First-principles data

InGa$_2$AlO$_6$ (#148), +1.5% (0001) biaxial strain; DFT-PBEsol (remark: without LO-TO splitting); highest Γ-point phonon frequency: 651 cm⁻¹
Ni3Au3Pd2 (C222); PBEsol+SOC; mean density of states in a window of roughly ±0.4 eV centred on E$_F$: 1.376 states/eV per atom; maximum site-projected spin moment: 0.661 Bohr magnetons; max. abs. orbital moment on a single atom: 0.070 Bohr magnetons
Sr$_2$CaZr$_3$N$_6$ (#12); DFT-HSE06; heat of formation: -1.5 eV/atom
Cs$_3$AgMoWO$_8$ (#156); DFT-PBEsol; lowest zone-centre optic mode frequency (negative when imaginary): 30.29 cm⁻¹; mean clamped-ion dielectric constant: 3.359; isotropically averaged refractive index n(λ → ∞): 1.833; optical anisotropy Δn (n$_e$ − n$_o$): 0.003
GeScSbSe (#156); DFT (LDA); heat of formation: -0.5 eV/atom
WVC (P-3m1); DFT-PBEsol; mean density of states in a window of roughly ±0.2 eV centred on E$_F$: 0.459 states/eV per atom; Hill shear modulus: 161.7 GPa; E$_{VRH}$: 405.9 GPa; elastic constant C$_{11}$: 539.5 GPa; elastic constant C$_{12}$: 129.3 GPa; elastic constant C$_{13}$: 163.9 GPa
Ga$_5$P$_2$As$_2$Sb (#160), +1% (10$\bar{1}$0) biaxial strain; GFN1-xTB (tight binding); E(ε) − E(0): 1.522 meV atom⁻¹; half-trace of the in-plane stress tensor (compression negative): 1.053 GPa
Gd2BiO2 (I4/mmm); BLYP+U; magnetization M: 2.8 Bohr magnetons per atom
BeCuP (P63mc); SevenNet-l3i5 (machine-learned potential); heat of formation: -0.1 eV/atom
LaMnSbO$_6$ (#149); DFT-PBEsol; maximum site-projected spin moment: 2.511 Bohr magnetons
ZnSc$_2$Zr (#123); DFT (LDA); theoretical band gap E$_g$: 0.0 eV
ordered Mg$_{0.75}$Zn$_{0.25}$Te (#8); PBEsol+D3; mean atomic volume: 31 A^3/atom
Ta$_2$Mo (#129); DFT-HSE06; B$_0$: 226 GPa
Ta$_2$W$_5$ (#166); DFT-PBEsol; mean atomic volume: 16 A^3/atom
LaAgSi (#109), +2.4% (001) biaxial strain, out-of-plane dimension fixed; DFT-HSE06; mean density of states in a window of roughly ±0.2 eV centred on E$_F$: 0.554 states/eV per atom; E(ε) − E(0): 14.46 meV atom⁻¹; half-trace of the in-plane stress tensor (compression negative): 3.778 GPa
4H-SnS2 (P63mc), +2.25% shear strain between [1-100] and [0001]; PET-OMat-S+D3(BJ) (machine-learned potential); E(ε) − E(0): 0.273 meV atom⁻¹; shear stress: 0.180 GPa